{"compound": "ceria (CeO2)", "space_group": "Fm-3m, No. 225", "system": "fluorite-type structure, in tension along [100], other stresses relaxed", "method": "DFT-r2SCAN", "remark": "run without spin, though a magnetic state lies lower at the highest stress; past the first instability in r2SCAN", "length of the most stretched O–O bond at 52.5% tensile strain [angstrom]": 4.148, "length of the most stretched O–O bond at 55% tensile strain [angstrom]": 4.216, "length of the most stretched O–O bond at 57.5% tensile strain [angstrom]": 4.284}